Calculated properties

TiCu₃P₂ [P2/m] was studied in r2SCAN+rVV10, where its net magnetization equals 0.0 μB/atom.

Within DFT-r2SCAN, Ruddlesden–Popper Sr3Ti2O7 [I4/mmm] is found to have a calculated density of 5.05 g/cm3, an energy relative to competing phases of -2 meV/atom and a cohesive energy per atom of 6.28 eV atom⁻¹.

Within DFT-r2SCAN, VNi₆Al [Fm3̄m] (remark: the magnetic order is undecided) is found to have a maximum magnetic moment on an individual atom of 0.33 μ_B, a μ0M of 0.02 T, an absolute spin polarisation at the Fermi level of 56 % and an energetic preference for ferromagnetism over the lowest-lying alternative ordering of 2 meV per magnetic atom.

TcMn₂B [I4̄] (u: 5.0, double counting: fixed, bands: pbesol, kelvin: 600) was studied in PBEsol+DMFT at 600 K with U = 5 eV and a fixed double counting, paramagnetic, where its DMFT bandgap Eg in the PM phase equals 0.0 eV, its m*/m_band (DMFT) equals 1.95, its DMFT Sommerfeld coefficient Cel/T per formula unit equals 20.4 mJ/(mol K²), its max. long-lived local moment mz (DMFT, PM phase) equals 1.03 μ_B and its largest single-axis instantaneous local moment from dynamical mean-field theory equals 2.29 μ_B.

rock-salt calcium selenide was studied in DFT-r2SCAN, where its cell volume per atom equals 26 Å³ per atom.

Ba₃CaGeN₄ [P1̄] was studied in DFT-r2SCAN, where its cell volume per atom equals 20 Å³ per atom.

Within DFT-r2SCAN, LiBaB₈ [P4mm] is found to have a cell volume per atom of 10 Å³ per atom.

Within DFT-r2SCAN, Al2ZrO5 [C2/c] is found to have a bulk modulus K of 212 GPa.

V₂ZnSi₃ [P4/mmm] was studied in DFT-r2SCAN, where its cell volume per atom equals 14 Å³ per atom.

Within DFT-r2SCAN, Ga₂B [P2] is found to have a net magnetization of 0.0 μB/atom.

Bi₂SnO₄ [P4₂/mbc] was studied in r2SCAN+rVV10, where its calculated density equals 8.70 g/cm3, its energy relative to competing phases equals 304 meV/atom, its cohesive energy per atom equals 4.05 eV atom⁻¹ and its DOS(EF) equals 0.40 per eV per atom.

Within AFQMC on cohesion (with the RPA's size correction), GaAlO₃ [R3c] is found to have an E_coh (AFQMC) of 5.70 eV atom⁻¹ and a ratio of the correlation contribution to the total cohesive energy of 34 %.

CuZnNiO₃ [C2] was studied in r2SCAN+U, where its cell volume per atom equals 10 Å³ per atom.

Within r2SCAN+rVV10, YAu₄P₂F [C2/m] is found to have an E_f of -0.9 eV atom⁻¹.

CrTiF₈ [P1̄] was studied in r2SCAN+U+rVV10, where its theoretical direct gap Eg^dir equals 1.47 eV.

MgFeHfVO6 [R3] was studied in r2SCAN+U, where its calculated density equals 6.26 g/cm3.

Within r2SCAN+rVV10, YIF₈ [P1̄] is found to have a cell volume per atom of 14 Å³ per atom.

Within r2SCAN+U, Sr₄NiO₅ [P3̄m1] is found to have a cell volume per atom of 18 Å³ per atom.

RhPtZn2 [Fm-3m] was studied in DFT-r2SCAN, where its energy to release solid Zn equals 1.05 eV per Zn atom and its first-step mass loss due to Zn release equals 15.2 %.

Within r2SCAN+D4, the (331) surface of Li2CdGe [Fm-3m] is found to have a surface energy of 0.8 J/m2.

Within DFT-HSE06, GeO2 [P21/c] is found to have a Young's modulus calculated with HSE06 of 380 GPa, a G_HSE06 of 151 GPa and an elastic bulk modulus of 261 GPa. Experimentally, GeO2 (amorphous) has a Young's modulus of 43 GPa. Experimentally, GeO2 (amorphous, vitreous) has a shear modulus of 18.1 GPa (298 K). Experimentally, GeO2 (rutile type, P42/mnm) has a bulk modulus of 250 GPa.

Within r2SCAN+rVV10, InGaGe₂Te [Imma] is found to have a rigidity modulus of 27 GPa and a Young's modulus of elasticity of 69 GPa.

WPt [Pmma] was studied in DFT-r2SCAN, where its theoretical band-gap energy equals 0.0 eV.

Within DFT-r2SCAN, Ti₆Fe₇Zn₅ [R3̄m] is found to have an E_f of -0.2 eV atom⁻¹.

Within DFT-HSE06, MgAl₂SiN₄ [Pc] is found to have a theoretical direct gap Eg^dir of 5.50 eV and a calculated density of 3.22 g/cm3.

LiSrCuO₂ [Cm] (spin-unpolarized) was studied in DFT-r2SCAN, where its calculated density equals 4.27 g/cm3 and its cohesive energy per atom equals 4.48 eV atom⁻¹.

Within r2SCAN+rVV10, ZrOSe [R3̄m] (spin-unpolarized) is found to have a calculated density of 5.73 g/cm3 and a cohesive energy per atom of 6.47 eV atom⁻¹.

The (101̄3) facet of TiGeSb₂S₆ [P6₃22] was studied in r2SCAN+rVV10 (remark: perhaps lowered by a distortion), where its surface energy equals 0.2 J/m2.

The (001) facet of V₃CoNi₂Si₃ [Pnma] was studied in DFT-r2SCAN, where its E_vac − EF equals 4.1 eV.

The (101) facet of CoBrF [Pmn2₁] was studied in r2SCAN+rVV10 (remark: perhaps lowered by a distortion), where its surface energy equals 0.2 J/m2.

Within optB86b-vdW, Zn₂PdBr₆ [C2/m] is found to have an E_f of -0.6 eV atom⁻¹.

Within r2SCAN+rVV10, HfNiAs2 [Pbam] is found to have a net magnetization of 0.0 μB/atom.